DFT results

| Compound | Space group | System | Theory | Remark | Result |
|---|---|---|---|---|---|
| tetragonal K2AlTlTe4 | I-42m | - | r2SCAN+D3(BJ)-ATM | doubtful | ⟨ε∞⟩ 7.359; directionally averaged long-wavelength refractive index 2.713 |
| rhombohedral LaAlPAs | R3m | - | DFT (PBEsol) | doubtful | ⟨ε∞⟩ 11.12; directionally averaged long-wavelength refractive index 3.335 |
| rhombohedral K2SnGeBr6 | R3 | - | DFT (PBEsol) | doubtful | ⟨ε∞⟩ 6.039; directionally averaged long-wavelength refractive index 2.458 |
| Mg2Si2As3P | C2 | - | DFT (PBEsol) | doubtful | ⟨ε∞⟩ 9.925; directionally averaged long-wavelength refractive index 3.150 |
| NaHgTe | C2/m | - | r2SCAN meta-GGA | - | ⟨ε∞⟩ 6.868; directionally averaged long-wavelength refractive index 2.621 |
| monoclinic Cs2Rb4OTe2 | C2/m | - | AK13 | - | ⟨ε∞⟩ 3.233; directionally averaged long-wavelength refractive index 1.798 |
| rhombohedral Be2Mg2Se3Te | R3m | uniaxially strained by +2% along [1-100] | DFT (PBEsol) | doubtful | ⟨ε∞⟩ 5.908; directionally averaged long-wavelength refractive index 2.431 |
| tetragonal KLi2VO4 | I-42m | pressure: 2.5 GPa | DFT-LDA | - | ⟨ε∞⟩ 3.304; directionally averaged long-wavelength refractive index 1.818; linear birefringence (e-ray index minus o-ray index) 0.046 |
| monoclinic Ba2Sr2AsSbI2 | P2/m | - | DFT (PBEsol) | doubtful | ⟨ε∞⟩ 6.723; directionally averaged long-wavelength refractive index 2.593 |
| monoclinic CaAgI2Br | C2 | - | r2SCAN+D3(BJ) | - | ⟨ε∞⟩ 4.248; directionally averaged long-wavelength refractive index 2.061 |
| monoclinic BeZnTeS | Pm | - | SG4 | doubtful | ⟨ε∞⟩ 7.298; directionally averaged long-wavelength refractive index 2.701 |
| triclinic Rb2ScInIBr5 | P1 | - | DFT (PBEsol) | - | ⟨ε∞⟩ 4.124; directionally averaged long-wavelength refractive index 2.031 |
| rhombohedral BaAs2B2O7 | R32 | - | r2SCAN+D3(BJ)-ATM | - | ⟨ε∞⟩ 3.431; directionally averaged long-wavelength refractive index 1.852; linear birefringence (e-ray index minus o-ray index) -0.125 |
| rhombohedral Pb3Mg2S3Se2 | R3m | - | DFT (PBEsol) | doubtful | ⟨ε∞⟩ 11.41; isotropic average of the lattice thermal conductivity tensor at room temperature 1.305 W/(m K); κL (⊥ c, 300 K) 1.304 W/(m K); lattice thermal conductivity in the c direction at room temperature 1.307 W/(m K); Tr(κL)/3 at room temperature with zero isotopic mass variance 1.308 W/(m K); directionally averaged long-wavelength refractive index 3.378 |
| HfNb2O7 | Pa-3 | on the lattice of HfV2O7 | DFT (PBEsol) | - | ⟨ε∞⟩ 3.691; directionally averaged long-wavelength refractive index 1.921; linear birefringence (e-ray index minus o-ray index) 0.000 |
| tetragonal GaAl4P5 | I-4m2 | - | HLE16 | - | ⟨ε∞⟩ 6.948; directionally averaged long-wavelength refractive index 2.636 |